When trigonal InAl₃N₂P₂ (P3m1, no. 156) (on the lattice of GaAl3N2P2) is calculated with HSE06, the wavenumber of the lowest-lying optical phonon at the Brillouin zone centre (negative if imaginary) is 66.04 cm-1. We ran vdW-DF2 on tetragonal Li₂Bi₂O₂SSe (P4mm, no. 99) (remark: without LO-TO splitting) and found that its maximum zone-center phonon frequency (no LO-TO splitting) is 442 cm-1. When orthorhombic GaAlBP₃ (C222₁, no. 20) (on the lattice of GaAlBAs3) is calculated with DD-RSH-CAM, the calculated E_g (direct) is 2.218 eV. When tetragonal Co₂TaSi₃ (P4̄m2, no. 115) is calculated with PET-OMat-S (machine-learned potential), the bulk modulus K is 179 GPa. When monoclinic Ac₂YTl₃Te₆ (C2/m, no. 12) (+2% biaxial strain in the (010) plane) is calculated with PBEsol, the calculated VBM–CBM gap is 0.91 eV. When RbAg2CuS2 (I4/mmm) (on the lattice of RbNa2CuS2) is calculated with r2SCAN, the wavenumber of the lowest-lying optical phonon at the Brillouin zone centre (negative if imaginary) is -36.60 cm-1. When hexagonal TiNb₂ (P6₃/mmc, no. 194) is calculated with vdW-DF-cx (remark: doubtful: the cell and its end members may not have kept one structure), the mixing energy relative to Ti and Nb in the P6/mmm structure is 1.948 meV/atom. When rhombohedral Hf₂WAl₃ (R3̄m, no. 166) (-1.5% uniaxial strain along [0001]) is calculated with HSE06, the wavenumber of the lowest-lying optical phonon at the Brillouin zone centre (negative if imaginary) is 106.6 cm-1. When orthorhombic TiWGe₄ (F222, no. 22) is calculated with HSE06, the mean density of states in a window of roughly ±0.2 eV centred on E_F is 0.209 states/eV per atom. We ran PBEsol on Y2Sc2AlN5 (R3m) (-2% uniaxial strain along [1-100]) and found that its V/N is 11.7 Å3/atom. When triclinic Cs₂InBiIBr₅ (P1, no. 1) is calculated with r2SCAN (remark: doubtful), the wavenumber of the lowest-lying optical phonon at the Brillouin zone centre (negative if imaginary) is 19.17 cm-1, the direction-averaged optical dielectric constant is 5.229 and the direction-averaged n(0) is 2.287. We ran r2SCAN+SOC on Pd2AuAl (P4/mmm) and found that its V/N is 15.1 Å3/atom. We ran r2SCAN on Al3NP2 (C222) and found that its harmonic mean of the directional hole effective masses is 0.516 m0. We ran PBEsol on InAsO4 (I41/a) (on the lattice of BiAsO4) and found that its wavenumber of the lowest-lying optical phonon at the Brillouin zone centre (negative if imaginary) is -36.15 cm-1. We ran r2SCAN+D3(BJ) on monoclinic In₂Ga₂STe₂Se (Pm, no. 6) and found that its mean bond length at the Se site for 3-fold coordination is 2.575 angstrom and its mean bond length at the Te site for 3-fold coordination is 2.732 angstrom. We ran r2SCAN on orthorhombic ordered Ta₂.₅Nb₁.₅Au (Amm2, no. 38) and found that its V/N is 17.8 Å3/atom. We ran PET-MAD-S 1.6 (machine-learned potential) on cubic ScTaAl₄ (F4̄3m, no. 216) and found that its bulk modulus K is 129 GPa. We ran PET-OMat-S (machine-learned potential) on orthorhombic TaVAsP (Imm2, no. 44) and found that its E_f is -0.67 eV per atom. We ran vdW-DF on orthorhombic SrAuSi₃ (Fmm2, no. 42) and found that its V/N is 21.0 Å3/atom. We ran PBEsol on monoclinic FrRbSe₂S₂ (C2/m, no. 12) and found that its E_f is -0.58 eV per atom. When CaLiP (P63/mmc) is calculated with HSE06, the θ_D^el is 544.9 K. We ran r2SCAN on orthorhombic Sc₂HfTe₄ (Cmmm, no. 65) (+2% biaxial strain in the (001) plane) and found that its V/N is 28.9 Å3/atom. We ran r2SCAN on tetragonal RbMg₄P₂Sb (P4/mmm, no. 123) and found that its D_calc is 2.831 g cm⁻³, its nearest-neighbor distance averaged over all atoms is 2.762 angstrom, its lattice parameter a is 4.470 angstrom, its lattice constant c is 10.76 angstrom and its ⟨d_NN⟩ (Sb site, 8-fold coordination) is 2.912 angstrom. We ran PET-OMAD-S (machine-learned potential) on tetragonal GaAl₂N₃ (I4/mmm, no. 139) (+1.6% biaxial strain in the (001) plane) and found that its V/N is 8.8 Å3/atom.